First-principles data

Formula; Symmetry; Case; Theory; Result
NaCuH2S2; Pccm; -; GGA-PBE; cell volume per atom 17.1 A^3/atom
CaHfAu2Sn4; P4/mmm; -; rev-vdW-DF2; ΔE_f -0.28 eV atom⁻¹
L11 NiCu; -; -; GGA-PBEsol; "lattice parameter a 2.477 angstrom; c-axis length 12.23 angstrom; mass per unit volume 9.368 g/cm^3; average nearest-neighbor distance ⟨d_NN⟩ 2.477 angstrom; smallest first-neighbour distance of nickel 2.477 angstrom; longest Ni–neighbour distance in the first coordination sphere 2.490 angstrom"
GeSi5; Cm; -; GFN1-xTB (tight binding); cell volume per atom 24.0 A^3/atom
PbV3O8; Cmmm; -; PBE+U; "density of states within about 0.4 eV of the Fermi energy 0.236 states/eV per atom; spin polarization near the Fermi level 77.27 %; largest atomic spin magnetic moment 1.058 μ_B"
Cd3CoC4O12; R-3; -; r²SCAN; largest atomic spin magnetic moment 2.730 μ_B
Fe2CoNi; R-3m; -; vdW-DF-cx; calculated electronic band gap 0.00 eV
TaWO4; P-6m2; -; rVV10; ΔE_f -2.20 eV atom⁻¹
Pb4SnSe5; I4/mmm; -; HSEsol; calculated electronic band gap 0.30 eV
Sr2TiMoO6; I4/m; +1% biaxial strain in the (110) plane; HSE06; largest atomic spin magnetic moment 0.921 μ_B
LiAgV2O4; P2/m; -; PET-OMat-S (machine-learned potential); bulk modulus K 121 GPa
GaAlO3; R3c; -3% biaxial strain in the (0001) plane; GLLB-SC; hole eff. mass (directional harmonic avg.) 1.767 m_0